At the PBEsol level, Zr5Al2C3 (R-3m) shows a wavenumber of the lowest-lying optical phonon at the Brillouin zone centre (negative if imaginary) of 61.02 cm⁻¹.